Computed values

| Compound | Symmetry | Functional | Mean hole mass [mₑ] |
|---|---|---|---|
| MgZrO3 | R-3 | r2SCAN+rVV10, averaged at 300 K | 3.68 |
| Tl2HgSiSe4 | I-42m | r2SCAN+rVV10, without spin-orbit coupling, averaged at 300 K, over all directions | 0.75 |
| CaPrCrO4 | #36 | r2SCAN+rVV10, without spin-orbit coupling, averaged at 300 K, over all directions | 3.09 |
| SrMg2N2 | #164 | r2SCAN, averaged at 300 K, over all directions | 1.28 |
| SrLaAuS3 | #63 | r2SCAN+rVV10, without spin-orbit coupling, averaged at 300 K, over all directions | 1.20 |
| K3VSe4 | I-42m | r2SCAN, averaged at 300 K, over all directions | 13.48 |
| Mg3ZnSe4 | P-43m | r2SCAN+rVV10, without spin-orbit coupling, averaged at 300 K, over all directions | 1.13 |
| CdBeSe2 | #115 | r2SCAN+rVV10, without spin-orbit coupling, averaged at 300 K, over all directions | 0.62 |
| CuCdAlTe3 | #20 | r2SCAN+rVV10, without spin-orbit coupling, averaged at 300 K, over all directions | 0.75 |
| palladium(II) selenate | #15 | r2SCAN, averaged at 300 K, over all directions | 5.19 |
| CaIrO3-type aluminum(III) oxide | #63 | r2SCAN+rVV10, averaged at 300 K | 1.19 |
| CuIn2AsTe2 | #119 | r2SCAN+rVV10, without spin-orbit coupling, averaged at 300 K, over all directions | 0.47 |